Crystal	Symmetry	System	Functional	Remark	Result
MgBrAt	C2/m	Al<sub>Mg</sub>, 1 in 12	DSH	doubtful	calculated max. energy gap near E<sub>F</sub> 1.833 eV
magnesium mercury zinc telluride MgHg<sub>3</sub>ZnTe<sub>5</sub>	R3m	(11-20) facet, 6.8 Å film	HSE	-	calculated direct gap E<sub>g</sub>,dir 1.818 eV
Cd<sub>3</sub>ZnSeTe<sub>3</sub>	Pmm2	Ga<sub>Cd</sub> (next to 1 Se and 3 Te), 1 in 12	r²SCAN	doubtful	net spin magnetic moment per cell 0.500 Bohr magnetons; maximum local spin moment 0.116 Bohr magnetons
intermetallic MgGa<sub>2</sub>Al<sub>2</sub>(100)	I4/mmm	6.2 Å film	GGA-PBEsol	-	γ<sub>surf</sub> 0.89 J m-2